DFT results

DFT (PBEsol) gives BaWP₂O₈ in C2/m a formation energy of -2.4 eV per atom. r2SCAN meta-GGA gives FeCo₂Ni₄Au in Pmm2 (remark: doubtful: it includes the strain energy of another functional's geometry) a formation energy of 0.0 eV per atom.